Calculated properties

Crystal, Space group, Case, Theory, Remark, Result
additional boron atom in the amorphous TiB2 matrix, -, "relaxation started from the biggest holes in the network, averaged over sites", r2SCAN meta-GGA, this method missed its lab check; a learned potential made the glass; the glass settled further at some sites; single hops understate the barrier to diffusion, E_m of the easiest single hop 1.24 eV; saddle-point solution energy of the lowest-barrier hop vs. bulk B 0.96 eV
zinc blende GaAs, F-43m, "vacancy–Si defect pair (V_{As}–Si_{Ga}), charge 0, Cs symmetry, local vibrational mode: the highest of 3", r2SCAN meta-GGA, -, harmonic wavenumber ν̃ 320 cm^-1; vibrational wavenumber in the harmonic approximation using a cell with 64 sites and a single k point 318 cm^-1; harmonic frequency with the defect's ²⁸Si replaced by ³⁰Si 312 cm^-1
Si-I, -, "H–Au defect pair (H_{i}–Au_{Si}), lowest-energy configuration for each charge state", DD-r2SCAN, -, "relaxation volume of the defect with charge +1, electron chemical potential at the VBM 6.5 Å^3; relaxation volume at charge +1, Fermi level at the bottom of the conduction band 3.7 Å^3; lower bound over defect orientations of the formation energy change per unit tensile biaxial strain in the (001) plane, charge +1, Fermi level at VBM -182 meV/%; upper bound over defect orientations of the formation energy change per unit tensile biaxial strain in the (001) plane, charge +1, Fermi level at VBM 15 meV/%; minimum ∂E_form/∂ε over orientations, uniaxial tension along [110] with lateral relaxation, charge state +1, Fermi level at E_v -125 meV/%; upper limit over orientations of the formation energy vs. tensile strain slope, uniaxial stress along [110], charge +1, Fermi energy at the valence band edge 20 meV/%"
NiSi, Pnma, "free-standing (001) slab, 1.11 nm thick,, conduction along [010] at 300 K, partitioned by atomic-sphere projection weights, slab of 16 atomic layers cleaved to leave Si 0.59 Å above the underlying Ni plane on each face, ordered array of 5.9 Cl adatoms per nm² on the upper face", r2SCAN meta-GGA, -, "layer-resolved ballistic conductance fraction (layer 12 from the top, Si plane) 2.1 %; layer-resolved ballistic conductance fraction (layer 13 from the top, Si plane) 2.4 %; layer-resolved ballistic conductance fraction (layer 14 from the top, Ni plane) 9.6 %; layer-resolved ballistic conductance fraction (layer 15 from the top, Ni plane) 12.3 %; layer-resolved ballistic conductance fraction (layer 16 from the top, Si plane) 4.8 %"
reaction 1/3 [CuCl]3(g) + 1/3 NH3(g) → Cu(s) + 1/6 N2(g) + HCl(g), -, -, CCSD(T) with measured sublimation enthalpies, -, reaction enthalpy ΔH at T = 298 K 0.26 eV
β-Si3N4, -, "C at an interstitial site (C_{i}), defects of charge -2, no scattering by free electrons or holes, mean over crystal directions", r2SCAN + T-matrix and Boltzmann transport, this method missed its lab check on dopants that give free carriers; the defect's scattering is probably a little low; this method makes the pure crystal's conductivity far too high, phonon thermal conductivity at 300 K and a defect density of 1 × 10¹⁷ cm⁻³ 204 W/m·K; phononic thermal conductivity at 300 K with 1 × 10¹⁸ defects per cubic centimeter 200 W/m·K; phononic thermal conductivity at 300 K with 1 × 10¹⁹ defects per cubic centimetre 168 W/m·K; lattice thermal conductivity at 300 K for a defect concentration of 1 × 10²⁰ cm⁻³ 81.5 W/m·K
SiC, F-43m, "substitutional Ti on the Si site at the C core of the Lomer edge dislocation, Burgers vector 1/2⟨110⟩, line along ⟨110⟩, glide plane (001), core structure: 5/7 ring, one defect per 12.3 Å of line", HSE06 on r2SCAN geometries, the same calculation in r2SCAN missed its lab check in Si; the crystal between the cell's cores is strongly sheared, "dislocation binding energy of the defect with charge 0, positive if attractive 1.30 eV"
"(Y, Nb) co-doped monoclinic HfO2 (P21/c) with 6.25% Y and 6.25% Nb on the cation sites", -, "polar-phase (001) in-plane lattice, ε_∥ = +2%, this phase in its lowest-energy epitaxial orientation, single quasirandom Hf28Y2Nb2O64 supercell", GGA-PBEsol, not checked against measurements, energy relative to the polar orthorhombic Pca2_1 film -83.8 meV per formula unit
amorphous gallium-zinc oxide (1:1 Ga:Zn), -, "O atom (neighbours Ga at 1.85 Å (which has 4 O), Ga at 1.96 Å (5 O), Zn at 2.01 Å (4 O), Ga at 2.18 Å (5 O)), non-defective cell, melt-quench realization 5, spectrum broadened by 1 eV, photon energies calibrated using the experimental ZnO peak", r2SCAN with half a core hole, such values missed their lab check; a learned potential made the glass, oxygen K-edge photoabsorption onset (defined by σ reaching 0.25 Mb) 532.70 eV; center of gravity of the O K-edge absorption from 528 to 548 eV 539.21 eV; O K-edge XAS peak position (1st of 2 peaks) 535.3 eV; energy of the 2nd of 2 peaks in the O K-edge XANES 539.7 eV
the second transition state in the aqueous cleavage of the Si-O bond of Si(OH)2F-OSiH3 (a cluster model of SiO2) by water, -, "6 further explicit waters, in pure water, associative path; at this point: H transfer", B3LYP-D4/C-PCM, -, internuclear distance of the scissile Si–O bond to the leaving group 1.657 Å; magnitude of the imaginary wavenumber 506 cm^-1
an O vacancy near the interface of amorphous HfO2 on amorphous In2O3, -, "1.0 Å into the amorphous HfO2 from interface 1, at a site bonded to 3 Hf + 1 In", HSE06 hybrid DFT, one site in one model, total spin magnetization in charge state +2 0.00 Bohr magnetons; minimum hafnium–hafnium separation across the vacancy in the +2 charge state 3.49 Å
Ni2Al3, P-3m1, "freestanding NW (wire axis ∥ [0001], D = 0.42 nm), wire stoichiometry Al3Ni2, 5 atoms in the 1D unit cell", r2SCAN meta-GGA, "magnetic here, unlike the bulk, perhaps spuriously; another spin state competes", "largest atomic moment, m_max 0.02 Bohr magnetons; lowest signed atom-resolved magnetic moment (positive along the largest moment) -0.02 Bohr magnetons; summed site magnetic moments Σm_i per 5-atom cell 0.00 Bohr magnetons"
amorphous In-Zn oxide (In:Zn = 5:1), -, "O atom (bonded to 4 In; 2.87 Å from the defect) at an O vacancy (charge 0; the missing O was bonded to 1 In and 2 Zn; nearest metals Zn at 1.6 Å, Zn at 1.6 Å, In at 1.8 Å, In at 3.1 Å and In at 3.6 Å)", r2SCAN meta-GGA, such values missed their lab check; a learned potential made the glass, nuclear quadrupole coupling constant C_Q of ¹⁷O -1.49 MHz; asymmetry parameter of the nuclear quadrupole interaction 0.88
OH-covered a-InGaZnO4 with 6.9 OH sites per nm², -, "reaction O-H* + SiH2Cl2 → O-SiH2Cl* + HCl (first ligand exchange), 1.16 nm² supercell", r2SCAN+rVV10, one patch of a glass that a learned potential made, final length of the Si-O bond formed in the reaction 1.60 Å
clean AlAs(110), -, "neutral Ge atom on Al's site, 1.36 nm² cell", r2SCAN+rVV10, -, average Ge-host bond distance d_avg (surface atomic layer) 2.46 Å; avg. Ge-host bond length (Ge in atomic layer 2) 2.46 Å; mean Ge–host bond distance with Ge in the 3rd atomic layer 2.47 Å; average bond length between Ge and its host neighbors in the fourth atomic layer 2.46 Å; d_avg of the Ge–host bonds with Ge in atomic layer 6 2.53 Å
a-SiC:H with 42 at.% H (modeled as Si40C44H60), -, "reaction Si-C + HCl → Si-Cl + H-C of one molecule with one Si-C bond, one reaction site selected for a low transition state, bond length 1.9 Å, 4 C on the attacked Si, 4 Si on the leaving C, angles to that bond at C of 84°, 104° and 136°", transition-state theory on r2SCAN+rVV10, "not checked against measurements; the glass is a bond-switching model; the highest of 2 saddles; rough, as the saddle's unstable mode wasn't resolved; no tunnelling or back reaction", "log10 prefactor (s⁻¹, incl. ZPE term, 25 °C) 11.5; log10 of the first-order rate constant in s⁻¹ at 400 °C for a molecule adjacent to the bond 7.1; log10 of the reaction rate per bond in s⁻¹ at 400 °C, in equilibrium with the gas at 1 bar 0.9; log10 prefactor (s⁻¹, incl. ZPE term, 400 °C) 12.0; log10 of the first-order rate constant in s⁻¹ at 900 °C for a molecule adjacent to the bond 9.4; log10 of the reaction rate per bond in s⁻¹ at 900 °C, in equilibrium with the gas at 1 bar 2.7"
"initially bare TiN(100), after 11.2 exchanges per nm² of N for 2 O", -, "one impact of a neutral 25 eV Ar atom, incident along the normal, aimed at a point 0.1 Å from the highest Ti atom, on a line that passes 0.10 Å from Ti at the top and 1.69 Å from O 0.4 Å above the top, slab at 0 K", r2SCAN molecular dynamics, "one trajectory, not a mean", "residual kinetic energy of the retained atoms when the run ends at 540 fs 3.71 eV; ΔE_pot(t_end = 540 fs) 4.33 eV; dissipated energy E_diss from damping that mimics the surrounding solid (end of run, 540 fs) 13.92 eV"
OH-terminated α-cristobalite SiO2(101) with 4.9 single Si-OH groups per nm², -, "band of the S-H stretch of SH bonded to Hf (one mode per cell) at the reacting site after the step O-HfI3* + H2S → O-HfI2(SH)* + HI (earlier: HfI4 binds at O-H and loses I as HI), cell area 1.6 nm²", GGA-PBEsol, the product may have lower forms, average length of the stretching bonds 1.360 Å
amorphous indium-gallium oxide (3:1 In:Ga), -, "Ga atom (bonded to 4 O; 3.94 Å from the defect) at an O vacancy (charge 0; the missing O was bonded to 2 In and 2 Ga; nearest metals Ga at 1.7 Å, In at 2.3 Å, Ga at 2.4 Å, In at 2.5 Å and Ga at 3.5 Å)", r2SCAN meta-GGA, not checked against measurements; a learned potential made the glass; the structure isn't a minimum in HSE06; it may ionize in a larger cell; with the core hole its sign may differ, "ΔE_B(Ga 1s, initial state) with respect to the pristine-film Ga average 0.15 eV; initial-state Ga 1s core-level binding energy shift relative to the same atom in the defect-free structure 0.23 eV"
ferroelectric orthorhombic HfO2, -, "vacancy–Y defect pair (V_{O}–Y_{Hf}), charge 0, spin 1/2, on the O site with 3 Hf at a mean 2.10 Å, about C1 symmetry, nucleus: O with 3 Hf at 2.07 to 2.16 Å and 1 Y at 3.01 Å, 4.76 Å from the atom with the most spin", DD-PBE0 on HSE06 geometries, the electron may be partly the host's own, ¹⁷O Fermi contact term -10.3 MHz; anisotropic ¹⁷O hyperfine coupling constant b (A∥ = a + 2b) -3.35 MHz; N↑ − N↓ in the atom's Voronoi cell 0.042 electrons
N-Si2 dangling bond near the polar Al0.25Ga0.75N/Si3N4 interfaces, -, "2.7 Å into the amorphous Si3N4 from interface 1, the metal face, (0001), of Al0.25Ga0.75N against Si3N4, total charge +1, reaction: among the atoms of N-H + H on an anion, a step that breaks Al-H, N-H and N-H and forms H-H and N-H", r2SCAN meta-GGA, one path at one site in one model; not checked against measurements, "energy difference between final and initial states, E_f − E_i 0.08 eV"
SiCl2I2* on Co/Si-terminated CoSi2(110), -, -, r2SCAN+rVV10//rev-vdW-DF2, the same calculation in rev-vdW-DF2 missed its lab check, "adsorbate binding energy (negative = attractive) -1.07 eV; formation energy with HCl(g), SiH4(g), HI(g) and H2(g) as reference species -4.05 eV"
β-Ga2O3, C2/m, "Hf–Fe defect pair (Hf_{Ga}–Fe_{Ga}), charge +1, spin 5/2, on the Ga site with 6 O at a mean 2.00 Å and the Ga site with 6 O at a mean 2.00 Å, about C1 symmetry, nucleus: O with 3 Ga at 1.87 to 2.10 Å and 1 Fe at 2.05 Å, 2.05 Å from the atom with the most spin", PBEsol on HSE06 geometries, -, ¹⁷O Fermi contact term -9.89 MHz; anisotropic ¹⁷O hyperfine coupling constant b (A∥ = a + 2b) -2.98 MHz; quadrupolar coupling constant χ of oxygen-17 -2.54 MHz; N↑ − N↓ in the atom's Voronoi cell 0.107 electrons
an O vacancy near the interface of GeO2 on Ge(110), -, "5.2 Å into the amorphous GeO2 from interface 1, at a site bonded to 2 Ge", HISS, one site in one model; one charge is only metastable; the same calculation in HSE06 missed its lab check, defect level (+2/+1) above E_V of germanium -0.17 eV; defect level (+2/0) above E_V of germanium -0.83 eV; defect level (+1/0) above E_V of germanium -1.48 eV
surface reaction Hf(NH)F(ads) → Hf(HF)N(ads) on HfN(100) with Hf/N termination, -, -, harmonic transition-state theory on RPBE//rev-vdW-DF2, "probably too high; no saddle, and the path may rise further; a reactant or product has no intact minimum", log10(k_f/s⁻¹) at 200 °C -15.4; log10(k_f/s⁻¹) at 300 °C -10.2; log10(k_f/s⁻¹) at 400 °C -6.5
hydroxylated hexagonal La2O3(0001) surface with 10.0 OH/nm², -, "reaction O-Ta(NtBu)(NEt2)2* + H2O → O-Ta(NtBu)(NEt2)(OH)* + HNEt2 (co-reactant's ligand exchange; following O-H* + Ta(NtBu)(NEt2)3 → O-Ta(NtBu)(NEt2)2* + HNEt2; the grafted Ta is bonded to one O and one OH of the surface), 1.20 nm² surface cell", r2SCAN+rVV10, -, "zero-point vibrational energy (ZPVE) correction to the barrier height, measured from the adsorbed state -0.11 eV; zero-point energy correction to the transition-state energy relative to the separated reactants -0.01 eV; zero-point correction to E_ads before reaction 0.11 eV; ΔE_ZPE of the overall reaction, from separated reactants to separated products 0.12 eV"
"In-Ga-Zn oxide (amorphous, 3:2:1 metal atomic ratio)", -, "In atom (bonded to 5 O; to 6 O without the defect; 3.51 Å from the defect) at an O vacancy (charge +2; the missing O was bonded to 2 In and 1 Ga; nearest metals Ga at 2.3 Å, In at 2.5 Å, In at 2.6 Å, Zn at 2.9 Å and In at 3.1 Å)", HSE06 on r2SCAN geometries, "such values missed their lab check, which had only other elements; a learned potential made the glass; the sign means little, as η is near 1", C_Q (e²qQ/h) of ¹¹⁵In 223 MHz
"HF-induced cleavage of the Sn-O bond in the Sn(OH)3-OIn(OH)2(H2O) cluster model of an In, Ga, Zn or Sn oxide (e.g. IGZO or ITO), in aqueous solution", -, "3 additional explicit waters, etchant concentration 1 mol/L, via initial coordination of the entering group to the metal", ωB97M-V/SMD//B3LYP-D4, "this method missed its lab check; includes the metal's uptake of water; the metal may hold too few waters; forms with a further bridge, which can be much lower, were left out", G(reactant complex) − G(separated reactants) at 25 °C -98.3 kJ/mol; free energy of the Sn–F bond-forming transition state TS1 relative to the isolated reactants at 25 °C -70.6 kJ/mol; Gibbs free energy of TS2 (Sn–O bond cleavage) relative to the separated reactants at 25 °C -81.8 kJ/mol; Gibbs free energy change from the separated reactants to the product complex at 25 °C -97.0 kJ/mol
wurtzite GaN, P63mc, "F–As defect pair (F_{N}–As_{N}), charge +1, spin 1/2, about C1 symmetry, nucleus: As with 4 Ga at 2.27 to 2.31 Å, part of the defect, 2.28 Å from the atom with the most spin", r2SCAN on HSE06 geometries, this charge is never the stable one; the isotropic part lacks core polarization; in a test radical the isotropic part was over 25% off the all-electron value, "⁷⁵As isotropic hfcc 27.3 MHz; b(⁷⁵As) (anisotropic hf term, A∥ = a + 2b) 10.6 MHz"
Co-substituted wurtzite ZnO (33.3% cation-site substitution), -, "σ = 0, single SQS configuration, Zn32Co16O48", r2SCAN+rVV10, an electronic state is unsure, crystal density 5.622 g/cc
[MoO2(C4H4O5)(OH)(H2O)]− in water, -, "distorted octahedral, singlet, ligand bound by 1 alcohol O and 1 carboxyl O, protonated at carboxyl O; ligand, in any protonation state: L-malate", ωB97M-V/SMD//B3LYP-D4 with no outer waters, -, Mo partial atomic charge (IAO) 1.86 e; intrinsic atomic orbital charge on the L-malate ligand -1.15 e; IAO atomic charge averaged over the oxo O atoms -0.66 e; q_IAO(OH ligand) -0.44 e; IAO fragment charge of coordinated H2O 0.05 e; IAO charge on the most positive H 0.432 e
the reaction H2O* → OH* + H* on Rh(100), -, -, RPBE//rev-vdW-DF2, not checked against measurements, reaction energy with each species adsorbed separately -0.12 eV